Simulation summary

| Compound | Space group | Case | Functional | Remark | Formation enthalpy [eV atom⁻¹] | measured |
|---|---|---|---|---|---|---|
| alpha-LiIO3 | - | - | MACE-MPA-0 (machine-learned potential) | - | -1.17 | formation enthalpy = -120.31 kcal/mol (298 K) |
| hexagonal Laves phase LuOs2 | - | - | PET-OMat-S (machine-learned potential) | - | -0.40 | - |
| Ge2CrWTe6 | - | sheet | revPBE | doubtful: it includes the strain energy of another functional's geometry | 0.00 | - |
| Hf3Co3Ge2Si | P-6 | - | MACE-MPA-0 (machine-learned potential) | - | -0.70 | - |
| TaMo2SnSe3S5 | P3m1 | - | DFT-PBE | doubtful: it includes the strain energy of another functional's geometry | -0.58 | - |
| NbMoS4 | Cm | sheet, 1 layer | PBE+D3(BJ) | - | -0.99 | - |
| Li6VBr8 | Fm-3m | - | DFT (r2SCAN) | - | -1.76 | - |
| ordered Ge0.25Si0.75 | P2_1/m | - | RPBE | doubtful: it includes the strain energy of another functional's geometry | 0.03 | - |